Simulation summary

HfSn2SSe5 (Cm), sheet, 1 layer by DFT-LDA → electron affinity 5.75 eV
rhombohedral ordered Sc0.5In0.5N(11-20) (#166), film 9.9 angstroms in thickness by HSEsol → electron affinity 3.63 eV
monoclinic Zn2CdHg3Te6(010) (#8), film 20.1 angstroms in thickness by DFT-LDA → electron affinity 4.26 eV
monoclinic InGa3As3Sb(010) (#8), film 10.4 angstroms in thickness by HSE06+D3(BJ)-ATM → electron affinity 3.98 eV
rhombohedral CuYOS(11-20) (#160), film 11.4 angstroms in thickness by GGA-PBEsol → electron affinity 2.49 eV
HfSnO4 (Cmmm), (100) surface, 13.5 Å film by r²SCAN → electron affinity 5.76 eV
Sn2S3Se, Ge substituting for Sn (next to 5 S and 1 Se) in a sheet, 1 in 12 by r²SCAN → electron affinity 5.24 eV
tetragonal ZnF2(110), film 13.6 angstroms in thickness by PBE+D3(BJ) → electron affinity 5.01 eV
r-BN (R3m), sheet, 2 layers by GGA-PBEsol (remark: doubtful) → electron affinity 1.56 eV [measured: BN (cubic, F-43m): electron affinity = -0.3 eV]
trigonal ordered GaTe0.5Se0.5 (#156), sheet, 2-layer-thick film by HSE06@PBE → electron affinity 3.69 eV
rhombohedral Hg2Zn3S4Se(11-20) (#160), film 4.0 angstroms in thickness by HSE → electron affinity 3.52 eV
rutile SnO2(001), film 4.8 angstroms in thickness by GGA-PBEsol → electron affinity 5.75 eV [measured: SnO2 (P42/mnm): electron affinity = 4.3 eV]
GaAlO3 (R3m), sheet, 1 layer by r2SCAN+D3(BJ) (remark: doubtful) → electron affinity 6.92 eV
Rb2SnO2 (P212121), (100) surface, 11.8 Å film by GGA-PBE → electron affinity 1.04 eV
tetragonal SnS2(110) (#122), film 9.5 angstroms in thickness by r2SCAN+D3(BJ) → electron affinity 4.75 eV [measured: SnS2 (P-3m1): electron affinity = 4.16 eV (single crystal, 300 K, slight surface contamination, possible band bending, XPS and IPES)]
orthorhombic Zn2NCl(010) (#33), film 10.9 angstroms in thickness by GGA-PBEsol → electron affinity 4.15 eV
cubic RbNaTiF6(110) (#216), film 9.0 angstroms in thickness by GGA-PBEsol → electron affinity 4.16 eV
In6Te3Se2S, sheet by GGA-PBE (remark: doubtful) → electron affinity 4.19 eV
tetragonal CaWO4(001) (#88), film 8.6 angstroms in thickness by HSE06@PBE → electron affinity 3.05 eV
monoclinic CdSbSe3 (#12), sheet, 1-layer by PBE+D4 → electron affinity 4.80 eV
trigonal YScAlN3(11-20) (#156), film 8.0 angstroms in thickness by GGA-PBE → electron affinity 2.19 eV
rock-salt KCl (Fm-3m), (001) surface, 15.6 Å film by GGA-PBEsol → electron affinity 1.21 eV [measured: KCl (Fm-3m): electron affinity = 0.4 eV]
rutile GeO2(100), film 11.0 angstroms in thickness by PBE+D3(BJ) → electron affinity 6.84 eV
2H-SiC(10-10), H-passivated thin film, t = 10.7 Å by WC → electron affinity 2.29 eV